Cs₂SnPbBr₆ in No. 123 by DFT (r2SCAN) → energy of mixing from CsPbBr3 and CsSnBr3 in the Pm-3m structure 1.381 meV/atom
Hg₃SeTe₂ in No. 156 by B3LYP (remark: doubtful: the k-mesh, or the interpolation on it, may be too coarse) → computed widest gap near the Fermi level 0.510 eV, computed gap between filled and empty levels 0.510 eV